Computed values

Task: estimate the DFT (PBEsol) result for PbGe$_{3}$O$_{8}$ (P2, no. 3) (remark: doubtful).
Answer: static dielectric constant κ 18.8

Task: estimate the DFT (PBEsol) result for SnCs$_{2}$Cl$_{2}$I$_{2}$ (I4/mmm, no. 139) (remark: doubtful).
Answer: static dielectric constant κ 23.3

Task: estimate the DFT (PBEsol) result for KAsSeO$_{6}$ (P312, no. 149).
Answer: static dielectric constant κ 8.0

Task: estimate the DFT (PBEsol) result for LiNa$_{3}$H$_{12}$Si$_{8}$O$_{24}$ (P1, no. 1) (remark: doubtful: the cell isn't fully relaxed).
Answer: static dielectric constant κ 5.6

Task: estimate the DFT (PBEsol) result for Sr$_{5}$BaN$_{3}$H$_{3}$ (P31m, no. 157).
Answer: static dielectric constant κ 16.4

Task: estimate the DFT (PBEsol) result for Zn$_{4}$Te$_{3}$S (P-43m, no. 215) (remark: doubtful).
Answer: static dielectric constant κ 11.4

Q: What does DFT (PBEsol) give for CsMgBi intermetallic (P4/nmm, no. 129) (remark: doubtful)?
A: The static dielectric constant κ is 15.1.

Task: estimate the PBEsol+D3(BJ) result for the silver scandium aluminum oxide Ag$_{3}$ScAl$_{2}$O$_{6}$ (C2/m, no. 12).
Answer: static dielectric constant κ 12.1

Task: estimate the DFT (PBEsol) result for KRb3Li4Te4 (I4mm).
Answer: static dielectric constant κ 8.5

Task: estimate the r2SCAN+D4 result for Zn$_{2}$CaRb$_{2}$Se$_{2}$S$_{2}$ (Cm, no. 8).
Answer: static dielectric constant κ 9.2

Task: estimate the DFT (PBEsol) result for BaCrO4 (I41/amd).
Answer: static dielectric constant κ 8.3

Q: What does DFT (PBEsol) give for the potassium sodium oxide KNa$_{7}$O$_{4}$ (P3m1, no. 156) (remark: doubtful)?
A: The static dielectric constant κ is 6.5.

Q: What does DFT (PBEsol) give for Zn$_{3}$CdSe$_{3}$Te (R3m, no. 160) (remark: doubtful)?
A: The static dielectric constant κ is 11.6.

Task: estimate the DFT (PBEsol) result for Ba$_{2}$CP$_{2}$Br$_{2}$ (C2/m, no. 12).
Answer: static dielectric constant κ 9.6

Q: What does DFT (PBEsol) give for the lead zirconium oxide Pb$_{2}$Zr$_{3}$O$_{8}$ (C2/m, no. 12)?
A: The static dielectric constant κ is 24.3.

Task: estimate the r2SCAN+D3(BJ) result for Bi$_{3}$SbSe$_{4}$Cl$_{4}$ (Cm, no. 8).
Answer: static dielectric constant κ 27.3